Calculated properties

According to AK13, Pb2Sn4Se5Te [P3m1] has a computed smallest direct gap of 0.840 eV.
According to hybrid DFT (HSE06), MgCdBe4Te6 [P3m1] has a computed smallest direct gap of 2.592 eV.
At the DFT (PBEsol) level, Li2CdSiSe4 [I-4] (uniaxial strain ∥ [100]: -1.6%) shows a computed smallest direct gap of 2.418 eV.
According to TASK, K2Na2SeTe [P4mm] has a computed smallest direct gap of 4.479 eV.